Simulation summary

AlKTe$_2$ in P2$_1$/c, No. 14 | r2SCAN+rVV10 | average volume per atom: 33.5 Å³ per atom
Ba2ZnP2 in Ibam | DD-RSH-CAM with spin-orbit coupling | theoretical energy band gap: 1.31 eV
LuBi2O4I in P4/mmm | r²SCAN | crystallographic density D$_x$: 8.95 g/cc | energy above the convex hull of competing phases: -30 meV atom⁻¹ | E$_{coh}$: 4.75 eV atom⁻¹
PdBiO$_2$Cl in I4mm, No. 107 | r2SCAN+rVV10 | theoretical direct band gap: 0.63 eV
PbCa$_2$O$_4$ in Pbam, No. 55 | r2SCAN+rVV10 | formation energy: -2.43 eV atom⁻¹
ordered BeTe$_{0.25}$Se$_{0.75}$ in I$\bar{4}$2m, No. 121 | HSEsol | theoretical direct band gap: 2.94 eV | theoretical E$_g$^SOC: 2.73 eV | crystallographic density D$_x$: 4.63 g/cc | energy above the convex hull of competing phases: 25 meV atom⁻¹
Co$_2$AsS$_3$ in P2$_1$, No. 4 | r²SCAN | average volume per atom: 14.2 Å³ per atom
Cu$_2$RbH$_3$ in Cmcm, No. 63 | r²SCAN | formation energy: -0.09 eV atom⁻¹
AlYCs$_2$F$_6$ in R3m, No. 160 | r²SCAN | average volume per atom: 27.4 Å³ per atom
Ag$_3$La$_3$Sb$_4$ in I$\bar{4}$3d, No. 220 | r2SCAN+rVV10 | formation energy: -0.91 eV atom⁻¹
Pb$_5$La$_4$ in C2/m, No. 12 | r²SCAN | formation energy: -0.76 eV atom⁻¹
SbAs$_3$Se$_6$ in Cm, No. 8 | r2SCAN+rVV10 | magnetization M: 0.00 μB/atom
Mn$_2$LiF$_7$ in C2/c, No. 15 | r2SCAN+U | theoretical energy band gap: 1.58 eV
LiFeO2 in C2/c, double counting: following, kelvin: 600 | PBEsol+DMFT at 600 K | relative DMFT spectral weight of the magnetic ions at the poorer gap edge (taken as 0 for no gap or a gap set by a wide band): 41 %
Hg2As3I in C2/c | r2SCAN+D4 | magnetization M: 0.00 μB/atom
CaAlSiH in P3m1 | HSE | theoretical direct band gap: 1.69 eV